Simulation summary

amorphous MoO3 with 4.1 OH per nm² (a model of molybdenum's native oxide), carrying the product of Ru(dmbd)(CO)3 → Ru(dmbd)(CO)2* + CO, reaction Ru(dmbd)(CO)2* + H2 → RuH(CO)2(dmbd·H)*, 1.46 nm² cell, gas at 10 Pa; transition-state theory on optB88-vdW//r²SCAN+rVV10 (remark: not checked against measurements; from a constrained structure, not a true saddle; its electronic state is in doubt; one patch of a glass that a learned potential made; the precursor's own reaction is doubtful; with estimated vibrations); log10 of the rate constant of the reaction from the adsorbed state in s⁻¹ (250 °C) 6.5
amorphous SiO2 with 4.1 OH per nm², reaction O-H* + Ru(PhEt)(Et-chd) → O-Ru(PhEt)(Et-chd·H)* (Ru(PhEt)(Et-chd) = (1-ethyl-1,4-cyclohexadiene)(ethylbenzene)ruthenium) at a full inhibitor layer of trimethoxy(propyl)silane (bound by Si(nPr)(OMe)3 + H* → SiC5H13O2* + CH4O; 2.8 per nm²), 1.45 nm² cell, gas at 10 Pa; transition-state theory on rev-vdW-DF2//r²SCAN+rVV10 (remark: not checked against measurements; a structure isn't fully relaxed; from a constrained structure, not a true saddle; one patch of a glass that a learned potential made; the slab has a lower form; with estimated vibrations); log10 of the rate constant of the reaction from the adsorbed state in s⁻¹ (250 °C) -49.9
bare Ru(0001), reaction MoO2Cl2 → MoO2Cl* + Cl* at a full inhibitor layer of acetic acid (bound by AcOH → C2H3O2* + ½ H2; 7.6 per nm²), less one molecule per cell,, 1.57 nm² cell, gas at 10 Pa; transition-state theory on optB88-vdW//r²SCAN+rVV10 (remark: not checked against measurements; from a constrained structure, not a true saddle; the adsorbed precursor is ionized, so this holds only at about one per cell; the top may be a constrained point on the way into the layer; with estimated vibrations); log10 of the rate constant of the reaction from the adsorbed state in s⁻¹ (400 °C) 9.2
bare C54-phase TiSi$_2$(001), reaction Hf(NMe2)4 → C8H23HfN4* + H* (by C-H scission; Hf(NMe2)4 = tetrakis(dimethylamido)hafnium) at a full inhibitor layer of butylphosphonic acid (bound by BuPO3H2 → PC4H10O3* + H*; 3.8 per nm²), 1.57 nm² periodic slab, gas held at 10 Pa; transition-state theory on r²SCAN+rVV10 (remark: not checked against measurements; an unconfirmed saddle; the slab has a lower form; with estimated vibrations); log10 of the rate constant of the reaction from the adsorbed state in s⁻¹ (250 °C) -4.5
GaN(0001) with 0.75 ML OH + 0.25 ML H$_2$O on the surface Ga atoms, reaction O-H* + MoO2Cl2 → O-MoOCl2(OH)*, 1.05 nm² periodic slab, gas held at 10 Pa; transition-state theory on ωB97M-V//r²SCAN+rVV10 (remark: r2SCAN+rVV10 missed its lab check on sticking probabilities; includes a rearrangement of the surface; other bonds change too; the polar slab has an unscreened field; the slab has a lower form; with estimated vibrations); log10 of the rate constant of the reaction from the adsorbed state in s⁻¹ (250 °C) 4.9
H–Si(110) (every top-layer Si singly H-terminated), reaction Si-H* + Hf(NEtMe)4 → Si-NEtMe* + HfH(NEtMe)3 (Hf(NEtMe)4 = tetrakis(ethylmethylamido)hafnium), 1.25 nm² periodic slab, gas held at 10 Pa; transition-state theory on ωB97M-V//r²SCAN+rVV10 (remark: r2SCAN+rVV10 missed its lab check on sticking probabilities; crowded by its periodic images; from a constrained structure, not a true saddle; with estimated vibrations); log10 of the rate constant of the reaction from the adsorbed state in s⁻¹ (250 °C) -0.5
OH-terminated amorphous HfO$_2$ (6.7 OH nm⁻²), reaction O-H* + Hf(MeCp)2Me(OMe) → O-Hf(MeCp)2Me* + MeOH (Hf(MeCp)2Me(OMe) = methoxo(methyl)bis(methylcyclopentadienyl)hafnium) at a full inhibitor layer of ethanol (bound by EtOH + OH* → C2H5O* + H2O; 5.9 per nm²), less one molecule per cell,, 1.19 nm² periodic slab, gas held at 10 Pa; transition-state theory on ωB97M-V//r²SCAN+rVV10 (remark: not checked against measurements; a spectator ligand has slipped on or left its metal; one patch of a glass that a learned potential made; with estimated vibrations); log10 of the rate constant of the reaction from the adsorbed state in s⁻¹ (250 °C) -17.3
bare Cu(111), reaction Ru(tmm)(CO)3 → Ru(tmm)(CO)2* + CO* (Ru(tmm)(CO)3 = tricarbonyl(trimethylenemethane)ruthenium) at a full inhibitor layer of iodoethane (bound by EtI → C2H5* + I*; 2.7 per nm²), less one molecule per cell,, 1.48 nm² cell, gas at 10 Pa; transition-state theory on rev-vdW-DF2//r²SCAN+rVV10 (remark: not checked against measurements; the inhibitors move aside, over an unknown barrier; with estimated vibrations); log10 of the rate constant of the reaction from the adsorbed state in s⁻¹ (250 °C) 8.0; log10 of the reverse rate constant in s⁻¹ (250 °C) 7.1; log10 of the forward rate per site in s⁻¹, ignoring the reverse reaction (250 °C) -0.5
bare W(110) slab, reaction AlCl3 → AlCl2* + Cl* at a full inhibitor layer of aniline (bound by aniline → C6H6N* + ½ H2; 2.7 per nm²), 1.48 nm² periodic slab, gas held at 10 Pa; transition-state theory on optB88-vdW//r²SCAN+rVV10 (remark: not checked against measurements; the inhibitors move aside, over an unknown barrier; with estimated vibrations); log10 of the rate constant of the reaction from the adsorbed state in s⁻¹ (250 °C) 2.4
Co native oxide surface model: wurtzite CoO(0001), 5.7 OH/nm², all bridging, reaction O-H* + Mo(PhEt)2 → O-Mo(PhEt)(PhEt·H)* (Mo(PhEt)2 = bis(ethylbenzene)molybdenum), 1.40 nm² periodic slab, gas held at 10 Pa; transition-state theory on optB88-vdW//r²SCAN+rVV10 (remark: r2SCAN+rVV10 missed its lab check on sticking probabilities; a lower path may exist; this method nearly closes the oxide's gap; with estimated vibrations); log10 of the rate constant of the reaction from the adsorbed state in s⁻¹ (250 °C) -2.2
TiN(100) (clean surface), reaction Co(CO)3(NO) → Co(CO)3* + NO* at a full inhibitor layer of butanethiol (bound by BuSH → C4H9S* + ½ H2; 5.6 per nm²), 1.78 nm² periodic slab, gas held at 10 Pa; transition-state theory on r²SCAN+rVV10 (remark: not checked against measurements; from a constrained structure, not a true saddle; its electronic state is in doubt; other bonds change too; the inhibitors move aside, over an unknown barrier; the reference layer relaxed to a lower form; the top is only an upper limit; the top may be a constrained point on the way into the layer; with estimated vibrations); log10 of the rate constant of the reaction from the adsorbed state in s⁻¹ (250 °C) -10.7
pristine tetragonal W$_2$N(001) adopting the β-Mo$_2$N structure, reaction MoO2Cl2 → MoO2Cl* + Cl* at a full inhibitor layer of (dimethylamino)trimethylsilane (bound by SiMe3(NMe2) → SiC5H14N* + ½ H2; 2.0 per nm²), less one molecule per cell,, 1.46 nm² periodic slab, gas held at 10 Pa; transition-state theory on optB88-vdW//r²SCAN+rVV10 (remark: not checked against measurements; its electronic state is in doubt; the slab has a lower form; with estimated vibrations); log10 of the rate constant of the reaction from the adsorbed state in s⁻¹ (400 °C) 7.3
dimerized Ge(100)-(2×1) surface saturated with one H atom per dimer atom, reaction Ge-H* + MoOCl4 → Ge-MoOCl3* + HCl, 1.28 nm² periodic slab, gas held at 10 Pa; transition-state theory on HSE06-D3(BJ)//r²SCAN+rVV10 (remark: r2SCAN+rVV10 missed its lab check on sticking probabilities; an electron probably moves on adsorption; its electronic state is in doubt; the path was followed in a higher electronic state; with estimated vibrations); log10 of the rate constant of the reaction from the adsorbed state in s⁻¹ (250 °C) 3.9
bare cubic-phase TaN(100) with a distortion, reaction [C6H6N]* + Hf(NMe2)4 → NMe2* + [C6H6N]Hf(NMe2)3* (Hf(NMe2)4 = tetrakis(dimethylamido)hafnium) at a full inhibitor layer of aniline (bound by aniline → C6H6N* + ½ H2; 3.9 per nm²), less one molecule per cell,, 1.54 nm² periodic slab, gas held at 10 Pa; transition-state theory on rev-vdW-DF2//r²SCAN+rVV10 (remark: not checked against measurements; an upper limit; from a constrained structure, not a true saddle; its electronic state is in doubt; the ideal slab's distortion is peculiar to this cell; the true top may be higher; with estimated vibrations); log10 of the rate constant of the reaction from the adsorbed state in s⁻¹ (250 °C) -20.4
hydroxylated wurtzite ZnO(0001), with 5.6 bridging OH per nm², reaction RuCp2 → Ru(C5H5)* + C5H5* (RuCp2 = bis(cyclopentadienyl)ruthenium), 1.08 nm² cell, gas at 10 Pa; transition-state theory on rev-vdW-DF2//r²SCAN+rVV10 (remark: this method missed its lab check on sticking probabilities; from a constrained structure, not a true saddle; the polar slab has an unscreened field; with estimated vibrations); log10 of the rate constant of the reaction from the adsorbed state in s⁻¹ (250 °C) -2.6
4H-SiC(0001), with one H on each top Si atom, reaction Si-H* + MoF6 → Si-MoF5* + HF, 0.98 nm² cell, gas at 10 Pa; transition-state theory on rev-vdW-DF2//r²SCAN+rVV10 (remark: this method missed its lab check on sticking probabilities; an electron probably moves on adsorption; its electronic state is in doubt; on the hexagonally stacked one of this polytype's two terraces; with estimated vibrations); log10 of the rate constant of the reaction from the adsorbed state in s⁻¹ (250 °C) -12.5
OH-terminated amorphous Al$_2$O$_3$ (7.2 OH nm⁻²), reaction Si3H8 → SiH(SiH3)2* + H* (with one of the surface's OH pulled off it and onto the Si in the product's settled form, so that the unit has no bond to the surface), 1.11 nm² periodic slab, gas held at 10 Pa; transition-state theory on optB88-vdW//r²SCAN+rVV10 (remark: r2SCAN+rVV10 missed its lab check on sticking probabilities; a higher saddle may lie on the way; includes a surface proton's move; one patch of a glass that a learned potential made; the slab has a lower form; with estimated vibrations); log10 of the rate constant of the reaction from the adsorbed state in s⁻¹ (250 °C) -3.5
Ru(0001) surface covered by disordered RuO$_2$ with 3.8 OH/nm² (Ru native-oxide model), reaction Ru(EtCp)2 → C14H17Ru* + H* (by C-H scission; Ru(EtCp)2 = bis(ethylcyclopentadienyl)ruthenium) at a full inhibitor layer of butylphosphonic acid (bound by BuPO3H2 + OH* → PC4H10O3* + H2O; 3.8 per nm²), less one molecule per cell,, 1.57 nm² periodic slab, gas held at 10 Pa; transition-state theory on optB88-vdW//r²SCAN+rVV10 (remark: not checked against measurements; a higher saddle may lie on the way; an unconfirmed saddle; its electronic state is in doubt; one patch of a glass that a learned potential made; the reference layer relaxed to a lower form; with estimated vibrations); log10 of the rate constant of the reaction from the adsorbed state in s⁻¹ (250 °C) -7.9
bare Co(0001) slab, reaction Ru(EtCp)2 → Ru(EtCp)* + EtCp* (Ru(EtCp)2 = bis(ethylcyclopentadienyl)ruthenium) at a full inhibitor layer of butylphosphonic acid (bound by BuPO3H2 → PC4H10O3* + ½ H2; 5.4 per nm²), less one molecule per cell,, 1.47 nm² periodic slab, gas held at 10 Pa; transition-state theory on optB88-vdW//r²SCAN+rVV10 (remark: not checked against measurements; a surface atom is drawn up, over an unknown barrier; from a constrained structure, not a true saddle; with estimated vibrations); log10 of the rate constant of the reaction from the adsorbed state in s⁻¹ (250 °C) -37.7
amorphous Si2N2O with 1.7 NH2, 3.4 OH and 3.4 NH per nm², reaction Mo(PhEt)2 → Mo(PhEt)* + PhEt (Mo(PhEt)2 = bis(ethylbenzene)molybdenum), 1.18 nm² cell, gas at 10 Pa; transition-state theory on HSE06-D3(BJ)//r²SCAN+rVV10 (remark: r2SCAN+rVV10 missed its lab check on sticking probabilities; a lower path may exist; a spin crossing wasn't calculated; a structure isn't fully relaxed; crowded by its periodic images; its edge-sharing tetrahedra may be unusually reactive; one patch of a glass that a learned potential made; the products lie above the transition state; the saddle may be that of another motion; the slab has a lower form; with estimated vibrations); log10 of the rate constant of the reaction from the adsorbed state in s⁻¹ (250 °C) -16.9
β-Si3N4(0001) with 6.0 OH and 6.0 NH per nm², carrying the product of O-H* + Ru(EtCp)(NC4H4) → O-Ru(EtCp)* + pyrrole, reaction Ru(EtCp)* + H2 → RuH* + EtCpH, 1.50 nm² cell, gas at 10 Pa; transition-state theory on ωB97M-V//r²SCAN+rVV10 (remark: not checked against measurements; a spin crossing wasn't calculated; the saddle may be that of another motion; the slab has a lower form; with estimated vibrations); log10 of the rate constant of the reaction from the adsorbed state in s⁻¹ (250 °C) -32.9